GGA-PBEsol predicts that Sr2ScAgTe4 (space group P2/m) has a shear modulus (Hill average) of 20.55 GPa, a Young's modulus (Hill average) of 53.69 GPa, a highest zone-centre vibration of the computed cell of 208.0 cm⁻¹, a Poisson's ratio (Hill average) of 0.306, a longitudinal speed of sound in a polycrystal of 3.584 km/s and a transverse speed of sound in a polycrystal of 1.895 km/s.
SevenNet-l3i5 (machine-learned potential) predicts that a neutral Ba interstitial in BaPdP (space group P-6m2) (24-atom cell, from the pure elements) has a formation energy of 2.67 eV.
r2SCAN+SOC predicts that the (001) face of CaIn2Ir4Sn4 (space group I-42m, #121) (film 9.6 angstroms in thickness) (remark: doubtful) has a density of states within about 0.2 eV of the Fermi level of 0.537 states/eV per atom.
r2SCAN+D3(BJ) predicts that TaV2SnS8 (space group P2/m, #10) has a mean distance from V to its 6 nearest neighbours of 2.417 Å.
r2SCAN meta-GGA predicts that an Ir-on-Pt substitution (next to 12 Pt) in Pt7Sn (space group Fm-3m, #225) (1 out of 28) has a density of states within about 0.4 eV of the Fermi level of 0.943 states/eV per atom.
EAM (force field) gives the (110) face of Ti4Fe (space group I4/m, #87) (film 15.0 angstroms in thickness) a surface energy of 1.51 J/m2.
r2SCAN meta-GGA gives neutral Ar in an interstitial position in CuSO4 (space group P-42c, #112) (24-atom cell, chemical potentials of the pure elements) (remark: doubtful: it includes the strain energy of another functional's geometry) a formation energy of 1.68 eV.
SevenNet-l3i5 (machine-learned potential) gives In3SnBi (space group P2_1/m, #11) a lowest optical phonon at the zone centre (negative if imaginary) of 10.89 cm⁻¹.
DFT-LDA gives a freestanding sheet of TaSnSe4 (space group C2/m, #12) (number of layers: 3) a calculated band gap of 0.00 eV.
r2SCAN meta-GGA gives a neutral Cl monovacancy (site 1 of 2) in KNaSn2Cl6 (space group R3, #146) (cell size N_atoms = 30) a mean outward shift of the defect site's first shell of neighbours of -0.239 Å and a largest shift of a host atom of 0.652 Å.
HSE12 predicts that the (010) face of Ca2CrNbO6 (space group P2_1/c, #14) (film 11.0 angstroms in thickness) (remark: not the ground state) has a magnetic moment of 0.30 μB/atom.
r2SCAN meta-GGA gives the (0001) surface of BaMn3As3 (space group P63/m) (6.1 Å film) a magnetic moment of 1.81 μB/atom.
r2SCAN meta-GGA gives MgBeSi2P4 (space group I-4, #82) a lattice constant a of 5.364 Å and a lattice constant c of 10.41 Å.
HSE06 hybrid DFT predicts that the (100) surface of LaHS2 (space group P21/m) (15.6 Å film) has an electron affinity of 2.60 eV.
GGA-PBEsol gives a neutral Sn interstitial in AuIn2Sn2Sb (space group R-3m) (24-atom cell) (remark: doubtful: the cells may differ in a second way, such as a distortion that only some of them made, so their differences needn't come from the stated change) a density of states within about 0.4 eV of the Fermi level of 0.434 states/eV per atom.
SevenNet-0 (machine-learned potential) gives Ni10HgAu (space group C2/m, #12) a bulk modulus of 182 GPa.